DFT results

We ran r2SCAN on a RuSb2O6(211) slab (P42/mnm, tetragonal) and found that its surface energy per unit area is 0.48 J/m².